GaAl3PSb3 in R3m, (11-20) surface, 4.2 Å film by PBEsol → surface energy σ 0.49 J m⁻²